First-principles data

crystal & symmetry & system & method & remark & electron affinity (EA) [eV] & measured \\
\hline
(001)-oriented tetragonal germanium(II) telluride surface & P4/m, no. 83 & slab thickness = 9.9 Å & HISS & - & 4.2 & GeTe (R3m): electron affinity 4.2 eV (2e+20 carriers per cm³, from Al-Al2O3-GeTe junction, tunnelling) \\
Mn3ReO6 & P21/c & (010) surface, 5.2 Å film & r2SCAN & not the ground state & 4.3 & - \\
(110)-oriented chalcopyrite AISe surface & - & slab thickness = 8.6 Å & r2SCAN & - & 4.5 & - \\
Cd2ZnS2Te & P3m1 & (11-20) surface, 8.3 Å film & PBEsol & - & 4.1 & - \\